Calculated properties

LC-ωPBE-D3(BJ)/SMD//B3LYP-D4 run on Si-Sn oxidation reaction of SiF₃-SnH₃ (a molecular model of SiGeSn) with aqueous peroxyacetic acid, 3 additional explicit water molecules, 1 M etchant, stepwise oxidation (remark: this method missed its lab check; the change with temperature is unreliable) finished: log10 of the Eyring rate constant per bond (s⁻¹) at 80 °C and 1 M etchant = 3.1
HSE06 run on w-aluminum nitride, interstitial hydrogen complexed with interstitial hydrogen, lowest-energy configuration for each charge state (remark: the pair may not be bound; not checked against measurements) finished: thermodynamic transition level ε(+2/0) relative to the valence band maximum at a hydrostatic volumetric strain of -1.5% = 2.253 eV, thermodynamic transition level ε(+2/0) relative to the valence band maximum at a hydrostatic volumetric strain of +1.5% = 2.343 eV, ε(+2/0) − E_VBM at -2% biaxial (001) strain = 2.370 eV, ε(+2/0) − E_VBM at +2% biaxial (001) strain = 2.205 eV, (+2/0) charge transition level above the VBM at -1% strain under uniaxial stress along [100], most favorable defect orientation = 2.321 eV, (+2/0) charge transition level above the VBM at +1% strain under uniaxial stress along [100], most favorable defect orientation = 2.289 eV
r2SCAN+rVV10 run on SrTiO₃ (perovskite, 8 f.u. cell, 1 Ga in place of Ti, 1 F in place of O), lowest in energy of the configurations tested, no applied stress, space group Pm (remark: not checked against measurements; its symmetry isn't settled) finished: fractional contribution of oxygen to the valence band edge = 0.98, Ti-projected weight of the conduction band edge = 0.96
r2SCAN+rVV10 run on InF₃ (bulk) [R-3c], etch reaction InF3(s) + 2 PMe3(g) → InF3(PMe3)2(g) finished: overall ΔE per removed atom = 0.81 eV
PBEsol run on gallium-doped wurtzite Al₀.₆₇Sc₀.₃₃N (8.33% of cation sites), -2% biaxially strained (0001) film, disorder represented by a single Al₂₈Sc₁₆Ga₄N₄₈ SQS, concerted polarization flip through the flat-layered hexagonal structure (remark: the same calculation in r2SCAN+rVV10 missed its lab check; real films switch at far lower fields) finished: ideal coercive field from the steepest point of the switching energy profile, forward = 28.3 MV/cm, backward intrinsic coercive field (maximum-slope estimate from the switching path) = 28.5 MV/cm
LDA run on monoclinic P21/c ZrO₂ doped with 25% Ti on the cation sites, zero stress, one Zr₂₄Ti₈O₆₄ special quasirandom structure (SQS) (remark: not checked against measurements) finished: tr(ε_∞)/3 = 5.81
RPBE//rev-vdW-DF2 run on splitting of CCHCHCHC* into CHCHC* and CHC* on Al-terminated γ-TiAl(110) (remark: a much lower path may exist) finished: activation barrier relative to the adsorbed reactant = 1.52 eV
r2SCAN+rVV10 run on amorphous hydrogenated silicon carbonitride (a-SiCN:H) containing 39 at.% hydrogen (Si₃₆N₂₂C₂₈H₅₄ model), reaction Si-H + H2S → Si-SH + H2 of one molecule with one Si-H bond, at one 1.49 Å bond picked as typical, with the attacked Si bonded to H at 1.49, N at 1.73, N at 1.78 and C at 1.95 Å, and the leaving H to 1 Si, in the product (remark: the glass is a bond-switching model) finished: distance of the molecule's sulfur atom from the attacked silicon atom = 2.11 angstrom
PBE0-D3(BJ)//ωB97X-D3(BJ) run on gas-phase dissociative electron attachment e⁻ + Ni(acac)2 → Ni(acac) + acac⁻, acac: acetylacetonato (remark: not checked against measurements; a ground state's spin is unsure) finished: thermodynamic energy threshold E_thr at 0 K = 1.05 eV
PBEsol + defect scattering theory run on vanadium disilicide [P6₂22], interstitial fluorine (remark: not checked against measurements; only the initial slope, as a whole at.% may add far less) finished: Tr(Δρ_0)/(3c) (c → 0) = 47.5 μΩ cm per at.%
r2SCAN ΔSCF on r2SCAN+rVV10 geometries run on dehydrated a-SiO₂ (strained, exposed Si sites, 1.4 free OH nm⁻²), C atom (in C4H8O; bonded to 3 H and C) of reacted butanal (inserted into a surface Si-O bond), 0.69 nm⁻² coverage (remark: its lab check passed, but had no case like this; one small patch, and a learned potential made the glass; the surface is metastable, as it has a lower form; other products may be lower) finished: binding energy E_b of the carbon 1s level with respect to the vacuum level of the surface without adsorbates (calibrated to one measured line) = 290.26 eV
optB88-vdW//rev-vdW-DF2 run on Ru(CH₃)F₄_ads on ruthenium (0001) (remark: the same calculation in rev-vdW-DF2 missed its lab check; some starts fell apart, so it may be short-lived) finished: E_form using solid Ru and CH₄, HF and H₂ gases as references = 0.06 eV
RPBE on rescaled rev-vdW-DF2 geometries run on Ta filling a single Ni vacancy 4.4 Å beneath the δ-Ni₂Si(100) surface with Ni termination, indexed with b < a < c (remark: the same calculation in rev-vdW-DF2 missed its lab check on pure metals; the clean slab may be magnetic; run without spin, though it may be magnetic) finished: substitution energy of Ta for Ni relative to solid Ta and ferromagnetic bulk Ni = 0.91 eV
transition-state theory on rev-vdW-DF2//r2SCAN+rVV10 run on W (110), bare, MoOCl4 adsorbed on a full inhibitor layer of (dimethylamino)trimethylsilane (bound by SiMe3(NMe2) → SiC5H14N* + ½ H2; 2.0 per nm²), 1.48 nm² supercell (remark: not checked against measurements; the inhibitors move aside, over an unknown barrier; with estimated vibrations) finished: molecular desorption activation energy from the local Arrhenius slope at 400 °C = 3.91 eV, log10 of the first-order rate constant for molecular desorption in s⁻¹ at 250 °C = -19.8, log10 of the first-order rate constant for molecular desorption in s⁻¹ at 400 °C = -11.3, log10 of the first-order rate constant for molecular desorption in s⁻¹ at 550 °C = -6.0
PBE0-D3(BJ) run on gaseous Hf(GeH3)(NMe2)3 finished: dipole moment = 4.17 D, energy of the highest occupied molecular orbital = -6.35 eV, computed HOMO-LUMO energy gap = 5.92 eV, ZPVE = 699.9 kJ mol⁻¹, S°(298 K) = 597 J/(mol K), harmonic frequency of the strongest IR band = 2050 cm^-1
HSE06 run on 4H-silicon carbide, substitutional magnesium on the carbon site, at the 2a Wyckoff position, CN = 4 (Si), d_avg = 1.89 Å, Δμ_i = 0 for all exchanged species, referenced to the pure elements (remark: not checked against measurements) finished: defect formation energy at mid-gap = 8.68 eV, defect charge state q (E_F at midgap) = 2 e, defect formation energy ΔH_D,q (q = +4, E_F = E_V) = 3.57 eV, defect formation energy ΔH_D,q (q = +3, E_F = E_V) = 4.31 eV, defect formation energy ΔH_D,q (q = +2, E_F = E_V) = 5.54 eV, defect formation energy ΔH_D,q (q = 0, E_F = E_V) = 9.21 eV